DFT results

Ni12GaB5 (space group Immm); DFT (r2SCAN); color coordinate L*: 82; redness (a*): -1; yellowness (b*): 3; C*: 3
HfZr2B6 (space group P6/mmm); DFT (r2SCAN); color coordinate L*: 77; redness (a*): 0.00; yellowness (b*): 2; C*: 2
CeZn2Ga2 (space group I4/mmm); DFT (r2SCAN); color coordinate L*: 80; redness (a*): -1; yellowness (b*): 0.00; C*: 1
La4NbN5 (space group I4); DFT (r2SCAN); color coordinate L*: 49; redness (a*): -4; yellowness (b*): -11; C*: 12
SrMg4Ni (space group Pmma); DFT (r2SCAN); color coordinate L*: 87; redness (a*): -4; yellowness (b*): -1; C*: 4
NiRuZnAl (space group Pmmm); DFT (r2SCAN); color coordinate L*: 78; redness (a*): -1; yellowness (b*): 2; C*: 2
NiAuSe2 (space group P6_3/mmc); DFT (r2SCAN); color coordinate L*: 70; redness (a*): -8; yellowness (b*): 9; C*: 12
Au8ZnGe2 (space group C2/m); DFT (r2SCAN); color coordinate L*: 88; redness (a*): 0.00; yellowness (b*): 5; C*: 5